free pair of neutral yttrium and bismuth atoms, spin-polarized (unrestricted), lowest state found | scalar-relativistic LDA (remark: unlike r2SCAN's) | net number of unpaired spins (0.5 Å apart): 2 | net number of unpaired spins (1.6 Å apart): 0.00
Si(111), with one H on each top Si atom, ordered monolayer of the alkyne C8H6 (Si-H* + R-C≡CH → Si-CH=CHR*, R = phenyl), 3.13 molecules per nm², 2 per cell | BEEF-vdW on rev-vdW-DF2 geometries (remark: this kind of calculation missed its lab check; such changes were mostly too negative) | change in work function on coating (the step in the vacuum level, with no band bending): -0.80 eV
amorphous In-Zn oxide (In:Zn = 2:1), O atom (bonded to 2 In and 1 Zn at 1.91 to 2.12 Å), defect-free, quenched sample 1 | HSE06 on r2SCAN geometries (remark: such values missed their lab check; a learned potential made the glass) | quadrupole coupling C_Q of ¹⁷O: 4.74 MHz
monoclinic HfO2 (space group P2_1/c, no. 14), N(i) defect, charge +2, spin 1/2, about C1 symmetry, nucleus: Hf with 7 O at 2.03 to 2.26 Å and 1 N at 2.93 Å, 2.93 Å from the atom with the most spin | HSE06 | net spin on the atom (in its Voronoi cell): 0.007 electrons | net s spin on the atom (in its PAW sphere): 0.001 electrons | net p spin on the atom (in its PAW sphere): 0.001 electrons | net d spin on the atom (in its PAW sphere): 0.004 electrons
the reaction Ru(dmbd)(CO)3* → Ru(dmbd)(CO)2* + CO* on Ru(0001) precovered with 3.8 NH per nm², 1.59 nm² cell, dmbd: 2,3-dimethylbutadiene | rev-vdW-DF2 (remark: this method missed its lab check on clean surfaces' barriers) | activation barrier from the adsorbed reactant: 0.27 eV | energy of the transition state relative to the gas-phase reactant: -2.86 eV
gas-phase reaction Ru(tmm)(CO)2 + C6H5OH → RuH(OC6H5)(tmm)(CO)2, second reactant: a molecular model of a phenolic hydroxyl; surface modeled: an oxidised carbon mask, or a resist; tmm: trimethylenemethane | transition-state theory with Eckart tunneling on ωB97M-V//ωB97X-D3(BJ) (ωB97X-V for some structures) (remark: not checked against measurements; in ωB97M-V at 300 °C it's limited by the product's own Gibbs energy, so only an upper bound; a species has a lower, rearranged form; a lower saddle may exist; needs a change of spin, so may be far slower; a species is a high-lying triplet, not what would really form) | log10 of the rate constant in cm³ molecule⁻¹ s⁻¹ (100 °C, singlet path, high-pressure limit): -36.1 | log10 of the rate constant in cm³ molecule⁻¹ s⁻¹ (200 °C, singlet path, high-pressure limit): -31.3 | log10 of the rate constant in cm³ molecule⁻¹ s⁻¹ (300 °C, singlet path, high-pressure limit): -28.2 | log10 of the rate constant in cm³ molecule⁻¹ s⁻¹ (400 °C, singlet path, high-pressure limit): -25.9
clean (110) surface of molybdenum, reaction [C5H4N]* + HfCl4 → Cl* + [C5H4N]HfCl3* at a full inhibitor layer of pyridine (bound by pyridine → C5H4N* + ½ H2; 4.6 per nm²), 1.54 nm² of surface per supercell | r2SCAN+rVV10 (remark: not checked against measurements) | transition-state energy (relative to the separated reactants): 0.18 eV | activation barrier (from the adsorbed state): 0.66 eV | reaction energy (from the separated reactants to the adsorbed products): -0.72 eV
gas-phase reaction B(OMe)3 + NH3 → B(NH2)(OMe)2 + MeOH | ωB97M(2)//PBE0-D3(BJ) (remark: not checked against measurements; the barrier from the reactants' complex may be much higher) | activation enthalpy at 298 K (one step, from separated reactants): 105.9 kJ/mol
InGaZnO4 in a low-density amorphous state at 5.53 g/cm³, Ga atom (neighbours O at 1.81, 1.82 and 1.83 Å; nearest metal Ga at 2.64 Å; 2.44 Å from the defect) at an O vacancy holding one H (charge 0; as H on metal; the missing O was bonded to 1 In and 2 Ga; nearest metals Ga at 1.6 Å, In at 2.1 Å, Ga at 2.4 Å, In at 3.5 Å and Zn at 3.5 Å) | HSE06 on r2SCAN geometries (remark: a learned potential made the glass; this form is never the stable one in HSE06) | net s spin on the atom (in its PAW sphere): 0.024 electrons | net p spin on the atom (in its PAW sphere): 0.062 electrons | net d spin on the atom (in its PAW sphere): 0.023 electrons
β-Si3N4(0001) slab terminated by 6.0 NH2 and 6.0 NH per square nanometer of surface, Xe atom (no bond to the surface) of reacted XeF2 (split into Xe (with no bond to the surface), F (with no bond to the surface) and F (on Si)), surface concentration Γ = 0.67 nm⁻² | HSE06 ΔSCF on r2SCAN+rVV10 geometries (remark: its lab check passed, but had no case like this; other products may be lower) | core-level Xe 3d5/2 binding energy (from the vacuum level of the adsorbate-free surface, calibrated to one measured line): 674.24 eV
SiClI2* → SiI2* + Cl* on Co/Si-terminated CoSi(100) | optB88-vdW//rev-vdW-DF2 (remark: not checked against measurements) | reaction energy (each species adsorbed separately): -0.08 eV
antipolar orthorhombic (Pbca) Hf0.5Zr0.5O2 with Ge on 3.12% of the cation sites and uncompensated vacancies on 1.56% of the O sites, stress-free, one quasi-random Zr16Hf15GeO63 cell | r2SCAN (remark: not checked against measurements) | energy relative to the polar Pca21 phase: -4.7 meV per formula unit